Simulation summary

At the r2SCAN meta-GGA level, the chromium nickel boride CrNi2B4 [Immm, #71] shows a worst-axis resistivity scaling figure of merit ρ0 × λ of 28.3 ×10⁻¹⁶ Ω m².
According to r2SCAN meta-GGA, Zr3VSe6 [R-3] has a worst-axis resistivity scaling figure of merit ρ0 × λ of 428 ×10⁻¹⁶ Ω m².
According to r2SCAN meta-GGA, the calcium platinum silicide Ca2Pt2Si [C2/c, #15] has a worst-axis resistivity scaling figure of merit ρ0 × λ of 47.3 ×10⁻¹⁶ Ω m².
According to r2SCAN meta-GGA, the hafnium gallium silicide Hf2GaSi [P21/m, #11] has a worst-axis resistivity scaling figure of merit ρ0 × λ of 31.2 ×10⁻¹⁶ Ω m².
According to r2SCAN+U+rVV10, the sodium vanadium chloride NaV3Cl8 [R-3m, #166] has a worst-axis resistivity scaling figure of merit ρ0 × λ of 430 ×10⁻¹⁶ Ω m² and a current spin polarization of 100 %.
According to r2SCAN meta-GGA, La8IrZn2 [C2/m] has a worst-axis resistivity scaling figure of merit ρ0 × λ of 38.5 ×10⁻¹⁶ Ω m².
At the r2SCAN meta-GGA level, Sc2PtCuAl4 [Amm2] shows a worst-axis resistivity scaling figure of merit ρ0 × λ of 54.3 ×10⁻¹⁶ Ω m².
According to r2SCAN meta-GGA, Sc6GeS3 [P21/m, #11] has a worst-axis resistivity scaling figure of merit ρ0 × λ of 33.5 ×10⁻¹⁶ Ω m².
According to r2SCAN meta-GGA, intermetallic Ca2IrCuAl4 [Amm2, #38] has a worst-axis resistivity scaling figure of merit ρ0 × λ of 22.0 ×10⁻¹⁶ Ω m².
At the r2SCAN meta-GGA level, the titanium niobium tin nitride Ti3NbSn2N2 [P3m1, #156] shows a worst-axis resistivity scaling figure of merit ρ0 × λ of 29.7 ×10⁻¹⁶ Ω m².
According to r2SCAN meta-GGA, intermetallic VFe4 [P42/m, #84] has a worst-axis resistivity scaling figure of merit ρ0 × λ of 16.4 ×10⁻¹⁶ Ω m² and a current spin polarization of -18 %.
At the r2SCAN meta-GGA level, the barium indium germanide BaInGe [P63/mmc, #194] shows a worst-axis resistivity scaling figure of merit ρ0 × λ of 35.9 ×10⁻¹⁶ Ω m².
According to r2SCAN meta-GGA, intermetallic Mo2CoPt [Pmm2, #25] has a worst-axis resistivity scaling figure of merit ρ0 × λ of 16.7 ×10⁻¹⁶ Ω m².
At the r2SCAN+rVV10 level, Sr2InBi5 [I4/mmm] shows a worst-axis resistivity scaling figure of merit ρ0 × λ of 14.3 ×10⁻¹⁶ Ω m².
According to r2SCAN meta-GGA, the barium lanthanum palladium boride BaLaPd8B2 [P6/mmm, #191] has a worst-axis resistivity scaling figure of merit ρ0 × λ of 36.5 ×10⁻¹⁶ Ω m².
According to r2SCAN meta-GGA, Sc6PS2 [C2/m, #12] has a worst-axis resistivity scaling figure of merit ρ0 × λ of 34.1 ×10⁻¹⁶ Ω m².